First-principles data

formula & case & theory & remark & log10 of the uptake rate on Ru(0001) over that on SiOCH (150 °C) \\
\hline
adsorbate-free Ru(0001) against model SiOCH (methylated a-SiO$_2$, 2.8 Si-bound CH$_3$ and 1.4 OH per square nanometre) & initial uptake of tricarbonyl(trimethylenemethane)ruthenium after the inhibitor 3-hexyne (100 Pa; a layer with a one-molecule gap in each cell wherever it stays), gas-phase precursor at a pressure of 10 Pa & transition-state theory on rev-vdW-DF2//r2SCAN+rVV10 (no better than guessing on published processes) & this method missed its lab check on sticking probabilities; first steps on ideal surfaces, not a film's selectivity; one patch of a glass that a learned potential made; the slab may have a lower form; this approach missed its lab check on selectivity; uptake on Ru(0001) is rough; uptake on SiOCH may be too low & -4.3 \\